Within rev-vdW-DF2, the band of the N-C stretch of CH3 bonded to N (mixed with the rock of CH3 bonded to C; the higher in wavenumber of 2 such; one mode per cell) at the reacting site after the step Hf(NEtMe)4 → Hf(NEtMe)3* + NEtMe* on clean β-Si<sub>3</sub>N<sub>4</sub>(0001) slab (1.5 nm² cell) (remark: the product may have lower forms) is found to have an avg. bond length (stretching bonds) of 1.461 Å.
The band of the symmetric N-C stretch of CH3 bonded to N (mixed with the rock of CH3 bonded to N; one mode per cell) at the reacting site after the step O-H* + O-Hf(C5H5)(NMe2)2* → (O)2Hf(C5H5)(NMe2)* + HNMe2 (earlier: HfCp(NMe2)3 binds at O-H and loses NMe2 as HNMe2) on amorphous SiO2 with 4.1 OH per nm² (1.5 nm² cell) was studied in r2SCAN+rVV10 (remark: one small patch, and a learned potential made the glass; the product may have lower forms), where its avg. bond length (stretching bonds) equals 1.467 Å, its k<sub>∥</sub> (Cartesian, interatomic, along the bond) equals 18.2 eV/Å² and its portion of the band attributable to the stated motion equals 46 %.
The band of the symmetric C-H stretch of CH3 bonded to N (6 modes per cell) at the reacting site after the step Ge-H* + Hf(NMe2)4 → Ge-Hf(NMe2)3* + HNMe2 on H-passivated Ge(100)-2×1 surface made up of H–Ge–Ge–H dimers (1.3 nm² cell) was studied in GGA-PBEsol (remark: the product may have lower forms), where its avg. bond length (stretching bonds) equals 1.112 Å.
The band of the Si-O stretch of OH bonded to Si (one mode per cell) at the reacting site before the step O-H* + MoO2Cl2 → O-MoO2Cl* + HCl on (2×1)-reconstructed Si(100) surface with each dimer capped by one OH and one H and all OH on the same side of the row (1.2 nm² cell) was studied in GGA-PBEsol, where its avg. bond length (stretching bonds) equals 1.677 Å.